First-principles data

| crystal | method | remark | result |
|---|---|---|---|
| SiH₂OCH(CH₂N(CH₃)₂)(CH₃) adsorbed on Ni/Si-terminated NiSi(111) | rev-vdW-DF2 | - | r(C–O) within the adsorbate 1.46 Å; r(O–Si) within the adsorbate 1.80 Å; length of the longest Si-H bond within the adsorbed species 1.51 Å |
| Al(CH3CH(CH2)CH3)(CH3CH(CH3)O) adsorbed on Al-terminated γ-TiAl(110) | rev-vdW-DF2 | - | r(C–O) within the adsorbate 1.46 Å |
| Mo(CH2CHCH2)Cp(CO) adsorbed on Mo(110) | rev-vdW-DF2 | some starts fell apart, so it may be short-lived | r(C–O) within the adsorbate 1.35 Å |
| Ni(CH3N(CH2)CH2CH(CH3)O) adsorbed on Ni(111) | rev-vdW-DF2 | - | r(C–O) within the adsorbate 1.43 Å |